SiO2 on (001)-oriented Si, Si dangling bond (backed by three Si, a centre of the Pb family) near the interface, 0.9 Å into the Si from interface 1, total charge 0, reaction: Si-H + H2O → Si-OH + H2 by r²SCAN+rVV10 (remark: one path at one site in one model; the reactants have a lower arrangement; not checked against measurements) => forward reaction barrier 1.28 eV, energy of reaction (final minus initial state) -0.68 eV
vacant O site near the boundary between non-crystalline HfO2 and non-crystalline SiO2 (model 2), 5.3 Å into the amorphous SiO2 from interface 1, total charge 0, reaction: Si-Si + H2O → Si-OH + H-Si by r²SCAN+rVV10 (remark: one path at one site in one model; not checked against measurements) => forward reaction barrier 0.98 eV, backward barrier 2.79 eV, energy of reaction (final minus initial state) -1.81 eV